First-principles data

HSE06 gives CaGeI2Sr2 (space group C2/m) a calculated band-gap energy of 0.98 eV.
r2SCAN+rVV10 predicts that LiMg2InO4 (space group Cmmm) has a rigidity modulus of 92 GPa and a Young's modulus of 226 GPa.
vdW-DF3-opt2 gives 3R-niobium disulfide a ΔEf of -1.14 eV atom⁻¹. In the lab, NbS2 (phase not stated) shows a formation enthalpy of -1.23 eV/atom (298.15 K).
r2SCAN gives Hf5P10U4 (space group C2/m) a ρ of 9.05 g/cm^3, an atomization energy per atom of 5.93 eV atom⁻¹ and a DOS at EF of 0.404 per eV per atom.
r2SCAN predicts that Al2FeIr (100) (space group I4/mmm) has an E_vac − EF of 4.88 eV.
r2SCAN+rVV10 predicts that RbScTe2 (space group P-3m1) has a volume of 33.9 Å³/atom.
r2SCAN predicts that La8Rh7 (space group P-3m1) has a rigidity modulus of 23 GPa and a Young's modulus of 63 GPa.
r2SCAN gives Sc3Mn18Sn19 (space group Cm) a ρ of 6.88 g/cm^3, a decomposition energy (negative if stable) of 79 meV/atom, an atomization energy per atom of 3.38 eV atom⁻¹ and a DOS at EF of 0.69 per eV per atom.
HSE06 gives Cs2H6LaNa (space group Fm-3m) a net spin moment of 0.00 Bohr magnetons per atom.
r2SCAN predicts that In3LuO6 (space group Ia-3) has a net spin moment of 0.00 Bohr magnetons per atom.
r2SCAN+rVV10 predicts that the (10-1) surface of Hf2Zr4SiBr12 (space group P-1) (remark: perhaps lowered by a distortion) has a surface energy σ of 0.30 J m⁻².
r2SCAN predicts that Ba4O10Ti3 (space group Fmm2) has a calculated band-gap energy of 2.75 eV.